DFT results

| crystal | space group | functional | remark | ΔE_mix vs. Cmc21 CsHgSbSe3 and Cmc21 CsHgSbS3 [meV/atom] |
|---|---|---|---|---|
| Cs2Hg2Sb2Se3S3 | #8 | LDA | doubtful: the cell and its end members may not have kept one structure | 13.53 |